Simulation summary

[DFT-r2SCAN] PtGaSi (platinum gallium silicide) in P4/nmm, No. 129, Pt_Si⁰ center, 24-atom supercell: mean density of states in a window of roughly ±0.4 eV centred on E_F = 0.347 states/eV per atom